{"formula": "HfZr5S2Se10", "sg": "P1", "xc": "vdW-DF-cx", "remark": "doubtful: it includes the strain energy of another functional's geometry", "ΔH_mix relative to Zr₃SSe₅ (P31m) and Hf₃SSe₅ (P31m) [meV atom⁻¹]": -0.166}